Computed values

Compound & Case & Theory & Remark & Overall free-energy barrier ΔG‡ (25 °C, largest climb from the reactants or any earlier minimum) [kJ mol⁻¹] & Common logarithm of the transition-state theory (TST) rate per bond per second in pure water at 25 °C \\
\hline
the aqueous cleavage of the Zr-O bond of ZrF3-OSi(OH)3 (a cluster model of a silicate of Zr) by water & 3 further explicit waters, in pure water, hydrolysis & ωB97M-V/C-PCM//B3LYP-D4 & this method missed its lab check; the metal has fewer neighbors than in many solids, so may react far more easily than its film; the metal may hold too few waters; ωB97M-V's barriers on metals are below measured ones; forms with a further bridge, which can be much lower, were left out & 64.6 & 1.5 \\
aqueous-phase hydrolysis of the Si-O linkage by water in the Si(OH)$_{2}$F-OSi(OH)$_{3}$ cluster representing SiO$_{2}$ & 4 further explicit waters, in pure water, associative path & LC-ωPBE-D3(BJ)/SMD//B3LYP-D4 & this method missed its lab check & 54.2 & 3.3 \\